Calculated properties

Within rev-vdW-DF2, an ordered monolayer of the aminosilane C15H36N2Si (O-H* + R-SiMe2(NMe2) → O-SiMe2R* + HNMe2, R = 11-aminoundecyl) on hydroxylated α-quartz SiO2(0001) (9.7 geminal silanols/nm²) (remark: this kind of calculation missed its lab check) is found to have a SAM packing density with the lowest energy per adsorbate (1.95 vs 2.44 vs 3.25) of 1.95 molecules/nm².
The band of the antisymmetric deformation of CH3 bonded to N (mixed with the umbrella of CH3 bonded to N; 4 modes per cell) at the reacting site after the step SiMe3(NMe2) → SiMe3* + NMe2* on W(110), with half a layer of O in threefold hollows (2×1) (1.1 nm² cell) was studied in DFT (PBEsol) (remark: not checked against measurements; the product may have lower forms), where its per-cell infrared absorption intensity for light polarized normal to the surface equals 1.9 km/mol.